DFT results

compound, space group, system, theory, remark, ⁹³Nb quadrupole coupling constant e²Qq/h [MHz], EFG asymmetry parameter η
monoclinic HfO2, P21/c, "C on O's site next to Nb on Hf's site, charge +2, spin 1/2, on the O site with 3 Hf at a mean 2.08 Å, about C1 symmetry, nucleus: Nb with 6 O at 1.99 to 2.19 Å and 1 C at 2.02 Å, part of the defect, 2.02 Å from the atom with the most spin", DFT-HSE06, not checked against measurements, 121, 0.50